Relaxed structures from a DFT study of interstitial H in amorphous In-Ga-Sn-Zn oxide (In:Ga:Sn:Zn = 2:1:1:2)

They can include metastable forms and reference structures, such as a clean host or a free molecule. Learned potentials proposed many of the starting structures, and made any amorphous part.

A periodic cell (Ga10HIn20O85Sn10Zn20, charge +1), relaxed in r2SCAN:
146
Lattice="12.2113 0 0 0 12.2113 0 0 0 12.2113" pbc="T T T"
O 0.575 10.9 0.019
O 10.114 0.325 0.065
Zn 10.643 2.417 0.099
O 1.921 8.079 0.155
O 4.838 8.249 0.275
Sn 6.191 9.731 0.261
Zn 8.209 0.314 0.527
O 4.92 2.191 0.53
In 5.856 6.341 0.527
O 1.484 5.415 0.676
Sn 1.39 0.426 0.8
Zn 6.795 3.071 0.795
O 7.807 10.746 1.09
In 10.834 10.767 1.123
O 5.166 11.313 1.122
O 8.305 2.054 1.424
Ga 2.561 6.828 1.436
Zn 1.629 9.632 1.415
In 9.09 5.233 1.505
O 11.488 3.421 1.55
O 8.992 7.597 1.564
O 11.939 8.96 1.684
O 6.862 4.842 1.758
H 8.052 7.933 1.824
O 1.92 2.01 1.939
O 6.713 8.476 1.929
Ga 0.169 5.014 2.049
O 4.274 6.272 1.973
O 2.255 11.325 2.222
O 12.081 0.155 2.341
In 3.874 2.288 2.428
O 10.865 5.974 2.498
O 2.849 8.529 2.653
Zn 4.083 11.238 2.755
O 1.44 6.264 2.906
O 9.795 10.26 3.038
In 12.143 2.212 3.127
In 4.94 7.975 3.054
In 10.641 8.104 3.061
In 7.361 10.321 3.072
Sn 8.45 2.173 3.427
O 9.005 4.123 3.456
O 4.498 0.731 3.635
O 6.47 2.615 3.619
O 3.993 3.964 3.612
O 5.229 9.962 3.644
O 7.915 0.115 3.734
In 5.982 4.717 3.801
O 0.25 4.217 3.935
Ga 1.73 7.835 3.918
O 10.237 1.464 4.01
In 1.167 11.796 4.141
O 6.25 6.762 4.265
In 2.295 4.859 4.38
O 0.136 8.484 4.431
O 9.503 7.061 4.481
Sn 9.831 11.703 4.462
O 1.229 1.663 4.716
In 10.487 5.119 4.66
O 7.631 9.335 4.87
Sn 5.884 1.199 5.017
O 2.844 6.842 4.982
Ga 7.818 7.539 4.964
O 2.658 10.748 5.082
O 11.611 11.329 5.244
Zn 4.591 10.292 5.421
O 7.76 1.797 5.83
O 6.099 4.404 5.95
O 5.9 11.63 6.001
O 2.407 4.006 6.328
O 11.546 6.098 6.274
O 8.997 11.294 6.255
O 4.753 1.905 6.533
O 9.424 4.465 6.501
In 12.206 8.178 6.455
Zn 7.36 10.198 6.573
Sn 1.484 2.181 6.669
Zn 7.659 3.583 6.702
Zn 3.305 7.466 6.712
O 7.831 7.149 6.768
O 1.36 0.205 6.936
O 3.824 9.275 6.91
Ga 2.41 10.724 6.94
Zn 4.396 3.81 7.005
Zn 6.303 6.068 6.958
Ga 8.534 0.645 7.13
Zn 0.812 5.164 7.189
O 4.422 6.108 7.38
O 0.83 9.857 7.407
In 11.647 11.565 7.406
O 10.272 1.123 7.487
O 0.049 3.382 7.522
In 9.671 6.474 7.536
O 10.513 8.414 7.545
O 1.478 7.027 7.59
Zn 5.279 0.429 7.732
In 10.22 3.161 8.114
O 3.737 11.49 8.178
O 6.708 9.739 8.302
O 7.197 0.36 8.4
O 2.185 2.212 8.603
O 8.076 3.124 8.629
Zn 4.623 9.677 8.733
O 4.595 4.048 8.961
O 6.731 6.034 9.032
O 10.41 10.905 9.069
O 9.899 5.135 9.212
Ga 1.581 7.827 9.234
Zn 7.086 8.047 9.262
Ga 10.513 9.069 9.311
Sn 4.651 6.036 9.387
In 2.685 0.426 9.516
O 0.666 11.949 9.482
O 9.159 7.806 9.623
O 4.978 7.968 9.683
O 2.567 9.333 9.72
Zn 7.177 1.798 9.776
Zn 7.042 11.008 9.766
O 4.732 1.379 9.986
O 10.827 2.302 9.993
In 0.723 2.724 10.004
O 0.016 8.488 10.005
O 2.615 6.449 10.056
In 7.938 4.742 10.164
O 0.286 4.767 10.315
In 11.053 0.212 10.428
Zn 1.01 10.276 10.43
O 5.256 10.66 10.738
Sn 4.555 3.269 10.806
Ga 10.805 5.193 10.847
O 6.646 3.307 11.045
O 2.572 3.425 11.06
Zn 3.557 8.471 11.136
O 7.458 9.09 11.072
O 7.044 0.392 11.177
Ga 1.915 5.14 11.162
O 4.685 5.285 11.345
O 2.936 0.201 11.629
Sn 4.994 0.251 11.705
O 0.29 1.511 11.713
Sn 9.031 7.925 11.677
O 10.343 9.452 11.654
O 7.776 6.259 11.778
O 9.58 4.154 11.86
O 10.725 6.695 11.857
Zn 12.066 8.113 12.058

A periodic cell (Ga10HIn20O85Sn10Zn20, charge +1), relaxed in HSE06:
146
Lattice="12.2113 0 0 0 12.2113 0 0 0 12.2113" pbc="T T T"
O 0.593 10.893 0.049
O 10.13 0.312 0.056
Zn 10.653 2.418 0.099
O 1.943 8.086 0.179
O 4.874 8.264 0.292
Sn 6.201 9.758 0.268
Zn 8.222 0.316 0.497
O 4.925 2.208 0.521
In 5.869 6.338 0.503
O 1.47 5.43 0.654
Sn 1.407 0.411 0.813
Zn 6.804 3.089 0.774
O 7.771 10.784 1.114
In 10.859 10.774 1.143
O 5.143 11.321 1.1
O 8.299 2.054 1.41
Ga 2.568 6.81 1.435
O 11.529 3.398 1.546
In 9.098 5.245 1.508
Zn 1.642 9.615 1.462
O 8.986 7.579 1.554
O 11.946 8.959 1.714
O 6.878 4.856 1.752
H 8.057 7.93 1.814
O 4.293 6.284 1.943
O 6.743 8.511 1.934
O 1.947 1.975 1.959
Ga 0.173 5 2.038
O 2.259 11.317 2.242
O 12.099 0.157 2.347
In 3.891 2.295 2.413
O 10.88 5.973 2.477
O 2.845 8.479 2.705
Zn 4.099 11.272 2.755
O 1.469 6.2 2.891
In 4.963 7.994 2.99
O 9.798 10.282 3.037
In 12.144 2.204 3.129
In 10.633 8.097 3.055
In 7.355 10.333 3.084
Sn 8.463 2.178 3.393
O 9.054 4.105 3.423
O 4.564 0.762 3.607
O 3.992 3.972 3.585
O 5.222 9.96 3.632
O 7.904 0.129 3.747
O 6.516 2.645 3.651
In 5.97 4.724 3.801
O 0.238 4.203 3.937
Ga 1.694 7.755 3.919
O 10.227 1.45 3.98
In 1.155 11.811 4.143
O 6.235 6.765 4.232
In 2.278 4.797 4.389
O 9.483 7.036 4.433
O 0.118 8.441 4.434
Sn 9.823 11.71 4.46
In 10.491 5.112 4.649
O 1.191 1.661 4.738
Ga 7.809 7.528 4.938
O 7.633 9.324 4.859
Sn 5.933 1.192 5.006
O 2.689 6.757 5.068
O 2.664 10.84 5.104
O 11.599 11.348 5.237
Zn 4.568 10.305 5.404
O 7.772 1.784 5.849
O 6.1 4.419 5.95
O 5.908 11.621 5.977
O 8.998 11.298 6.246
O 2.407 3.955 6.331
O 11.534 6.096 6.252
O 4.812 1.895 6.514
O 9.435 4.449 6.495
In 12.209 8.167 6.456
Zn 7.362 10.193 6.563
Sn 1.43 2.182 6.687
Zn 7.666 3.577 6.686
O 7.848 7.117 6.733
Zn 3.268 7.464 6.721
O 3.787 9.281 6.891
Ga 2.391 10.742 6.944
O 1.325 0.222 6.968
Zn 4.407 3.778 7.004
Zn 6.295 6.077 6.962
Ga 8.535 0.637 7.138
Zn 0.803 5.169 7.175
O 4.423 6.146 7.396
O 0.809 9.866 7.375
In 11.634 11.562 7.397
O 10.265 1.113 7.512
O 0.015 3.396 7.48
In 9.676 6.444 7.5
O 10.522 8.37 7.548
O 1.439 7.031 7.627
Zn 5.279 0.4 7.696
In 10.22 3.15 8.127
O 3.72 11.498 8.18
O 6.689 9.729 8.292
O 7.194 0.353 8.4
O 2.127 2.208 8.623
O 8.088 3.132 8.633
Zn 4.603 9.654 8.711
O 4.581 4.062 8.959
O 6.723 6.046 9.028
O 10.444 10.893 9.073
O 9.886 5.146 9.21
Ga 1.575 7.825 9.263
Zn 7.084 8.062 9.293
Ga 10.529 9.055 9.288
Sn 4.651 6.044 9.384
In 2.685 0.439 9.518
O 0.686 11.941 9.515
O 9.159 7.841 9.643
O 4.974 7.966 9.703
O 2.57 9.321 9.731
Zn 7.167 1.806 9.765
Zn 7.018 11.009 9.756
O 4.718 1.399 9.999
O 10.848 2.288 10.001
O 0.015 8.502 10.023
In 0.729 2.716 10.064
In 7.93 4.761 10.149
O 2.617 6.447 10.061
O 0.274 4.751 10.323
In 11.075 0.203 10.432
Zn 1.026 10.275 10.454
O 5.264 10.675 10.748
Sn 4.558 3.283 10.8
Ga 10.796 5.208 10.842
O 6.642 3.33 11.027
O 2.586 3.443 11.065
O 7.467 9.111 11.094
O 7.026 0.415 11.176
Ga 1.906 5.143 11.151
Zn 3.572 8.47 11.155
O 4.702 5.292 11.328
O 2.94 0.216 11.63
Sn 4.992 0.265 11.699
O 0.305 1.495 11.737
O 7.771 6.279 11.749
Sn 9.036 7.941 11.68
O 10.341 9.46 11.719
O 10.722 6.715 11.837
O 9.593 4.175 11.875
Zn 12.057 8.134 12.082

A periodic cell (Ga10HIn20O85Sn10Zn20, charge -1), relaxed in r2SCAN:
146
Lattice="12.2113 0 0 0 12.2113 0 0 0 12.2113" pbc="T T T"
O 10.103 0.363 0.018
O 0.358 5.05 0.046
O 1.868 8.085 0.149
O 0.608 10.922 0.058
Zn 10.532 2.432 0.201
O 4.689 8.191 0.228
H 2.911 5.664 0.259
Sn 6.061 9.715 0.252
Zn 8.201 0.308 0.513
O 4.963 2.216 0.522
In 5.95 6.42 0.566
Sn 1.411 0.436 0.839
Zn 6.856 3.098 0.774
O 7.705 10.776 1.048
In 10.854 10.805 1.082
O 5.052 11.31 1.094
Ga 2.854 6.894 1.312
O 8.354 2.049 1.418
Zn 1.623 9.601 1.441
In 9.076 5.382 1.521
O 9.036 7.58 1.534
O 11.348 3.273 1.729
O 11.918 8.993 1.664
O 6.922 4.833 1.759
Ga 0.06 4.917 1.913
O 6.563 8.51 1.864
O 1.977 1.997 1.989
O 4.494 6.272 2.11
O 2.261 11.282 2.251
O 12.093 0.14 2.356
In 3.958 2.249 2.43
O 10.891 5.938 2.55
O 1.563 6.01 2.487
O 2.836 8.399 2.656
Zn 4.091 11.231 2.801
In 10.558 8.068 2.946
In 7.41 10.225 2.996
O 9.764 10.318 2.981
In 12.136 2.175 3.233
In 4.981 7.989 3.171
Sn 8.497 2.226 3.422
O 9.011 4.161 3.527
O 4.59 0.705 3.636
O 6.52 2.623 3.627
O 4.028 3.94 3.569
Ga 1.606 7.498 3.702
O 5.245 9.969 3.699
O 7.841 0.121 3.768
In 5.992 4.739 3.776
O 10.221 1.413 4.047
O 0.243 4.23 3.984
In 1.147 11.747 4.135
O 0.104 8.252 4.331
In 2.272 4.641 4.41
O 6.302 6.777 4.355
O 9.558 7.072 4.508
Sn 9.786 11.674 4.477
O 1.205 1.597 4.752
In 10.513 5.131 4.755
O 7.73 9.36 4.843
O 2.657 6.644 4.925
Sn 6.048 1.101 4.977
Ga 7.891 7.558 4.984
O 2.711 10.85 5.095
O 11.59 11.258 5.232
Zn 4.607 10.292 5.469
O 7.858 1.79 5.859
O 6.13 4.414 5.934
O 5.969 11.564 6.024
O 2.612 3.767 6.283
O 9.037 11.31 6.305
In 12.159 8.166 6.389
O 4.972 1.846 6.52
O 11.453 6.132 6.45
O 9.387 4.509 6.556
Zn 3.226 7.402 6.596
Zn 7.412 10.181 6.578
Sn 1.444 2.187 6.707
Zn 7.67 3.575 6.719
O 7.849 7.245 6.799
Zn 6.342 6.096 6.897
O 3.776 9.228 6.879
Ga 2.414 10.733 6.931
O 1.351 0.206 6.995
Zn 4.485 3.709 6.966
Ga 8.597 0.668 7.196
O 12.185 3.434 7.24
O 4.468 6.194 7.331
O 0.839 9.835 7.343
In 11.641 11.525 7.413
O 10.326 1.131 7.591
O 1.46 7.063 7.56
O 10.539 8.514 7.587
Zn 5.354 0.377 7.721
Zn 0.547 5.255 7.698
In 9.64 6.565 7.676
In 10.266 3.223 8.132
O 3.755 11.507 8.152
O 6.705 9.766 8.294
O 7.248 0.346 8.44
O 8.134 3.114 8.648
O 2.061 2.243 8.677
Zn 4.627 9.675 8.691
O 4.582 4.07 8.919
O 6.801 6.009 8.976
Ga 1.575 7.946 9.143
O 10.396 10.975 9.087
Zn 7.103 8.061 9.247
O 9.975 5.163 9.29
Sn 4.72 6.062 9.326
Ga 10.502 9.141 9.385
In 2.666 0.446 9.483
O 0.674 11.927 9.51
O 9.112 7.892 9.621
O 5.046 7.995 9.638
O 2.587 9.419 9.671
Zn 7.202 1.811 9.779
O 0.449 4.951 9.769
Zn 7.051 10.981 9.811
O 4.706 1.437 9.988
O 10.934 2.434 10.016
O 2.676 6.606 10.027
O 0.042 8.573 10.001
In 0.813 2.861 10.224
In 8.034 4.777 10.203
In 11.081 0.334 10.381
Zn 1.032 10.298 10.493
O 5.222 10.692 10.722
Sn 4.597 3.344 10.795
Ga 11.055 5.215 10.939
O 6.708 3.306 11.031
Zn 3.503 8.386 11.018
O 2.621 3.608 11.128
O 7.393 9.119 11.091
O 7.021 0.41 11.181
Ga 1.882 5.345 11.192
O 4.91 5.333 11.263
O 2.919 0.27 11.619
O 10.299 9.55 11.601
Sn 4.976 0.286 11.69
O 7.78 6.295 11.746
O 10.692 6.836 11.681
Sn 8.995 7.993 11.745
O 0.298 1.539 11.785
O 9.662 4.233 11.91
Zn 12.071 8.1 12.059

A periodic cell (Ga10HIn20O85Sn10Zn20, charge -1), relaxed in HSE06:
146
Lattice="12.2113 0 0 0 12.2113 0 0 0 12.2113" pbc="T T T"
O 10.13 0.358 0.011
O 0.358 5.071 0.047
O 0.617 10.921 0.075
Zn 10.581 2.442 0.175
O 1.883 8.079 0.169
O 4.739 8.213 0.23
H 2.927 5.647 0.269
Sn 6.086 9.74 0.258
Zn 8.223 0.316 0.486
O 4.961 2.233 0.52
In 5.952 6.418 0.544
Sn 1.421 0.429 0.845
Zn 6.856 3.113 0.76
O 7.693 10.809 1.065
In 10.868 10.807 1.095
O 5.055 11.32 1.084
Ga 2.837 6.874 1.332
O 8.337 2.05 1.414
In 9.081 5.378 1.527
O 9.051 7.555 1.516
Zn 1.629 9.589 1.473
O 11.391 3.262 1.718
O 11.917 8.997 1.687
O 6.929 4.847 1.758
Ga 0.063 4.913 1.907
O 6.593 8.549 1.871
O 1.997 1.968 2
O 4.504 6.292 2.085
O 2.26 11.279 2.263
O 12.106 0.148 2.356
In 3.962 2.26 2.421
O 10.898 5.93 2.542
O 1.562 5.987 2.495
O 2.828 8.365 2.687
Zn 4.102 11.259 2.789
In 10.557 8.05 2.936
In 7.406 10.244 3.003
O 9.761 10.34 2.982
In 5.004 8.003 3.126
In 12.127 2.174 3.239
Sn 8.498 2.233 3.396
O 4.02 3.954 3.546
O 9.049 4.145 3.503
O 4.629 0.732 3.614
O 6.547 2.646 3.655
Ga 1.592 7.463 3.718
O 5.225 9.965 3.69
O 7.833 0.132 3.774
In 5.979 4.743 3.777
O 10.203 1.409 4.017
O 0.238 4.221 3.998
In 1.138 11.765 4.133
O 6.292 6.774 4.327
O 0.092 8.222 4.344
In 2.263 4.607 4.423
O 9.541 7.052 4.472
Sn 9.778 11.687 4.469
O 1.167 1.598 4.767
In 10.512 5.128 4.753
O 7.715 9.346 4.83
Sn 6.072 1.1 4.966
O 2.591 6.596 4.964
Ga 7.882 7.546 4.963
O 2.696 10.909 5.113
O 11.576 11.287 5.219
Zn 4.572 10.307 5.45
O 7.86 1.777 5.866
O 6.13 4.422 5.936
O 5.963 11.558 5.997
O 2.624 3.707 6.265
O 9.031 11.313 6.287
O 11.439 6.129 6.448
In 12.156 8.156 6.397
O 5.007 1.835 6.505
O 9.405 4.486 6.551
Zn 3.198 7.394 6.604
Zn 7.403 10.18 6.562
Sn 1.423 2.18 6.719
Zn 7.68 3.568 6.7
O 7.862 7.208 6.77
Zn 6.33 6.098 6.904
O 3.737 9.235 6.861
Ga 2.388 10.747 6.938
O 1.314 0.217 7.009
Zn 4.493 3.677 6.97
Ga 8.588 0.66 7.194
O 12.184 3.424 7.27
O 0.81 9.85 7.314
O 4.463 6.223 7.351
In 11.625 11.529 7.394
O 10.312 1.124 7.595
O 1.434 7.071 7.587
O 10.541 8.482 7.592
Zn 5.347 0.347 7.688
Zn 0.511 5.26 7.719
In 9.636 6.549 7.663
In 10.259 3.208 8.144
O 3.734 11.512 8.155
O 6.685 9.758 8.281
O 7.24 0.341 8.437
O 2.055 2.227 8.681
O 8.138 3.121 8.651
Zn 4.604 9.647 8.664
O 4.58 4.079 8.923
O 6.792 6.018 8.978
O 10.44 10.966 9.091
Ga 1.577 7.931 9.176
O 9.962 5.165 9.287
Sn 4.72 6.064 9.329
Zn 7.097 8.074 9.275
Ga 10.516 9.13 9.373
In 2.682 0.454 9.504
O 0.707 11.929 9.537
O 9.113 7.912 9.63
O 5.038 7.988 9.648
O 2.594 9.399 9.682
Zn 7.19 1.82 9.769
O 0.434 4.938 9.781
Zn 7.027 10.986 9.796
O 4.698 1.453 10.01
O 10.949 2.413 10.019
O 2.672 6.593 10.039
O 0.047 8.583 10.009
In 0.819 2.859 10.215
In 8.026 4.79 10.192
In 11.117 0.319 10.39
Zn 1.049 10.298 10.503
O 5.24 10.712 10.737
Sn 4.595 3.354 10.792
Ga 11.051 5.226 10.941
O 6.699 3.331 11.019
Zn 3.519 8.376 11.041
O 2.624 3.611 11.116
O 7.41 9.133 11.107
O 7.012 0.438 11.183
Ga 1.884 5.338 11.205
O 4.903 5.337 11.256
O 2.933 0.269 11.632
O 10.302 9.549 11.641
Sn 4.985 0.299 11.696
O 7.772 6.309 11.724
O 10.698 6.854 11.655
Sn 9.003 7.994 11.741
O 0.33 1.539 11.781
O 9.674 4.248 11.92
Zn 12.063 8.123 12.071

A periodic cell (Ga10HIn20O85Sn10Zn20, charge -1), relaxed in r2SCAN:
146
Lattice="12.2113 0 0 0 12.2113 0 0 0 12.2113" pbc="T T T"
O 4.825 8.186 0.12
O 0.657 10.893 0.113
O 10.275 0.347 0.186
Zn 10.723 2.404 0.168
O 1.918 8.063 0.185
Sn 6.14 9.714 0.192
Zn 8.292 0.336 0.339
In 5.916 6.387 0.54
O 4.809 2.398 0.571
O 1.492 5.401 0.656
Zn 6.756 3.059 0.8
Sn 1.376 0.458 0.872
O 7.627 10.886 1.018
O 4.812 11.064 0.991
In 10.907 10.773 1.138
O 8.306 2.057 1.38
Ga 2.588 6.804 1.427
Zn 1.684 9.646 1.424
In 9.094 5.299 1.517
O 9.055 7.493 1.57
O 11.498 3.407 1.659
O 11.98 8.955 1.723
O 6.849 4.835 1.761
O 6.604 8.536 1.861
O 4.3 6.29 1.968
O 1.919 2.005 2.069
Ga 0.216 4.98 2.069
O 2.24 11.341 2.301
O 12.08 0.151 2.437
In 3.873 2.371 2.469
O 10.934 5.928 2.574
O 2.854 8.525 2.677
Zn 4.092 11.231 2.773
O 1.493 6.228 2.904
In 4.948 8.011 3.045
In 10.58 8.056 2.981
In 7.408 10.25 2.976
O 9.767 10.284 2.999
In 12.157 2.202 3.217
Sn 8.443 2.171 3.375
O 8.986 4.127 3.461
O 4.532 0.743 3.577
O 6.462 2.625 3.598
O 7.891 0.112 3.718
O 4.002 4.013 3.694
O 5.242 9.98 3.689
In 6.012 4.737 3.789
Ga 1.688 7.828 3.894
O 10.215 1.472 4.045
O 0.302 4.197 4.004
In 1.143 11.755 4.172
O 6.249 6.787 4.268
O 0.101 8.479 4.42
Sn 9.804 11.704 4.448
In 2.295 4.878 4.46
O 9.537 7.052 4.518
In 10.518 5.105 4.645
O 1.215 1.605 4.814
O 7.68 9.342 4.829
Ga 7.841 7.541 4.936
Sn 5.895 1.183 4.99
O 2.742 6.872 5.052
O 2.632 10.738 5.142
O 11.573 11.334 5.292
Zn 4.57 10.301 5.435
O 7.76 1.832 5.787
O 6.117 4.429 5.942
O 5.864 11.643 6.007
O 8.958 11.339 6.238
O 11.586 6.056 6.277
O 2.41 3.999 6.397
In 12.209 8.132 6.436
O 4.692 1.928 6.454
O 9.457 4.451 6.482
Zn 7.337 10.221 6.513
Sn 1.503 2.155 6.731
Zn 7.68 3.609 6.672
O 7.842 7.146 6.744
Zn 3.299 7.491 6.752
Zn 4.416 3.83 6.991
Zn 6.303 6.098 6.952
O 3.85 9.29 6.955
Ga 2.411 10.689 6.994
O 1.362 0.168 7.063
Ga 8.475 0.683 7.106
Zn 0.816 5.139 7.247
O 4.423 6.115 7.369
O 0.832 9.803 7.444
O 0.032 3.343 7.495
In 9.667 6.425 7.511
O 10.525 8.331 7.547
In 11.637 11.532 7.456
O 1.474 7.029 7.635
O 10.19 1.073 7.668
Zn 5.174 0.539 7.755
In 10.238 3.168 8.146
O 3.724 11.497 8.222
O 7.053 0.482 8.276
O 6.812 9.759 8.292
O 8.101 3.179 8.586
O 2.179 2.186 8.658
Zn 4.763 9.777 8.734
O 4.624 4.067 8.94
O 6.744 6.057 9.025
O 10.34 10.777 8.976
O 9.906 5.127 9.214
Ga 1.563 7.939 9.218
Zn 7.129 8.063 9.311
Ga 10.489 8.981 9.31
Sn 4.676 6.066 9.385
In 2.565 0.354 9.541
O 4.962 8.026 9.585
Zn 7.318 11.082 9.642
O 0.436 12.051 9.589
O 9.169 7.753 9.69
Zn 7.372 1.771 9.762
O 2.49 9.455 9.786
O 4.711 1.367 10.016
O 12.207 8.519 10.03
O 10.832 2.354 10.05
In 0.726 2.659 10.103
O 2.633 6.538 10.079
In 7.934 4.741 10.17
O 0.302 4.756 10.249
In 10.519 0.249 10.268
O 8.37 0.261 10.531
Zn 0.832 10.357 10.472
O 5.548 10.85 10.663
Sn 4.58 3.273 10.787
Ga 10.828 5.17 10.847
O 6.699 3.2 11.005
O 2.601 3.495 11.011
Ga 1.899 5.177 11.117
Zn 3.479 8.433 11.085
O 7.459 8.966 11.123
O 4.79 5.294 11.307
O 2.885 0.252 11.64
O 10.343 9.466 11.712
Sn 4.916 0.27 11.771
O 7.806 6.186 11.772
O 10.803 6.688 11.822
Sn 9.051 7.898 11.794
O 0.367 1.668 11.88
O 9.653 4.151 11.911
H 6.552 0.789 12.126
Zn 12.087 8.108 12.098

A periodic cell (Ga10HIn20O85Sn10Zn20, charge -1), relaxed in HSE06:
146
Lattice="12.2113 0 0 0 12.2113 0 0 0 12.2113" pbc="T T T"
O 4.861 8.189 0.134
O 0.672 10.884 0.139
O 10.294 0.336 0.176
Zn 10.742 2.4 0.172
O 1.932 8.063 0.211
Sn 6.149 9.73 0.205
Zn 8.312 0.327 0.324
In 5.924 6.372 0.517
O 4.808 2.435 0.567
O 1.496 5.404 0.65
Zn 6.756 3.075 0.783
Sn 1.39 0.441 0.885
O 7.578 10.934 1.044
O 4.79 11.061 0.966
In 10.926 10.78 1.157
O 8.286 2.045 1.367
Ga 2.597 6.79 1.434
In 9.107 5.298 1.518
Zn 1.692 9.632 1.464
O 9.062 7.465 1.557
O 11.538 3.392 1.659
O 6.861 4.847 1.761
O 11.979 8.957 1.755
O 4.321 6.303 1.949
O 6.631 8.579 1.871
O 1.945 1.968 2.09
Ga 0.227 4.97 2.064
O 2.242 11.333 2.323
O 12.097 0.154 2.438
In 3.886 2.377 2.454
O 10.955 5.926 2.564
O 2.85 8.481 2.723
Zn 4.108 11.262 2.76
O 1.52 6.178 2.899
In 4.969 8.027 3
In 10.572 8.042 2.97
In 7.397 10.275 2.99
O 9.756 10.317 2.999
In 12.162 2.196 3.216
Sn 8.454 2.178 3.341
O 9.039 4.109 3.424
O 4.603 0.77 3.539
O 6.507 2.658 3.629
O 7.866 0.134 3.741
O 3.999 4.02 3.67
O 5.226 9.979 3.68
In 5.996 4.747 3.785
Ga 1.659 7.765 3.9
O 10.203 1.457 4.003
O 0.296 4.185 4.009
O 6.239 6.791 4.242
In 1.133 11.77 4.177
O 0.087 8.445 4.429
Sn 9.794 11.715 4.45
In 2.285 4.83 4.467
O 9.517 7.033 4.475
In 10.525 5.104 4.632
O 1.177 1.607 4.831
O 7.672 9.335 4.821
Ga 7.833 7.536 4.915
Sn 5.951 1.172 4.968
O 2.616 6.806 5.122
O 2.635 10.819 5.163
O 11.56 11.356 5.285
Zn 4.546 10.319 5.419
O 7.777 1.823 5.804
O 6.12 4.447 5.939
O 5.873 11.636 5.986
O 8.957 11.345 6.231
O 11.575 6.06 6.26
O 4.758 1.918 6.425
O 2.407 3.956 6.396
In 0.001 8.125 6.442
O 9.468 4.442 6.472
Zn 7.342 10.215 6.509
Zn 7.688 3.604 6.649
Sn 1.446 2.16 6.743
O 7.857 7.119 6.714
Zn 3.267 7.487 6.761
O 3.817 9.294 6.938
Zn 4.431 3.795 6.991
Zn 6.295 6.108 6.953
Ga 2.394 10.706 6.999
O 1.332 0.187 7.079
Ga 8.478 0.678 7.115
Zn 0.809 5.148 7.229
O 4.42 6.143 7.383
O 0.813 9.818 7.414
In 11.632 11.534 7.449
O 12.209 3.362 7.459
In 9.672 6.4 7.476
O 10.531 8.293 7.552
Zn 5.181 0.504 7.707
O 10.189 1.07 7.677
O 1.441 7.036 7.672
In 10.235 3.163 8.157
O 3.705 11.504 8.224
O 7.052 0.478 8.279
O 6.798 9.754 8.29
O 8.113 3.19 8.584
O 2.121 2.189 8.666
Zn 4.744 9.75 8.711
O 4.614 4.075 8.941
O 6.733 6.069 9.019
O 10.373 10.771 8.98
O 9.893 5.137 9.214
Ga 1.557 7.926 9.256
Zn 7.125 8.078 9.344
Ga 10.501 8.969 9.291
Sn 4.673 6.067 9.381
In 2.568 0.379 9.541
O 4.953 8.017 9.604
Zn 7.299 11.091 9.642
O 0.456 12.052 9.613
O 9.167 7.786 9.712
Zn 7.389 1.776 9.758
O 2.491 9.436 9.799
O 4.677 1.378 10.029
O 12.204 8.535 10.044
O 10.848 2.34 10.05
In 0.727 2.655 10.147
In 7.918 4.758 10.147
O 2.632 6.531 10.091
In 10.531 0.241 10.268
O 0.291 4.74 10.269
O 8.386 0.265 10.522
Zn 0.851 10.363 10.488
O 5.557 10.852 10.672
Sn 4.581 3.278 10.785
Ga 10.817 5.18 10.846
O 6.697 3.215 10.984
O 2.61 3.503 11.005
Ga 1.892 5.172 11.117
Zn 3.492 8.421 11.108
O 7.468 8.976 11.156
O 4.803 5.295 11.29
O 2.885 0.253 11.641
O 7.804 6.191 11.747
Sn 4.908 0.262 11.754
O 10.805 6.704 11.803
Sn 9.057 7.902 11.796
O 10.339 9.467 11.773
O 0.39 1.66 11.905
O 9.674 4.162 11.934
H 6.515 0.825 12.089
Zn 12.077 8.13 12.119
